First-principles data

Calculations on CuZn4 (space group P3m1) with r2SCAN yield a V/N of 13 A^3/atom. Calculations on triclinic TcLi3O5 (space group P1, no. 1) with r²SCAN+rVV10 yield a V/N of 10 A^3/atom.